Calculated properties

Within hybrid DFT (HSE06), half-Heusler LiZnSb is found to have a calculated energy band gap of 1.4 eV.

Within DFT (r2SCAN), NbFeSi (Pnma, No. 62) is found to have a net spin moment of 0.0 μB/atom.

Within r²SCAN+rVV10, TlSmS2 (R-3m) is found to have a bulk modulus K of 51 GPa.

Within DFT (r2SCAN), Sc7Ge2Te2 (Imm2) (no spin) is found to have an enthalpy of formation of -0.9 eV atom⁻¹.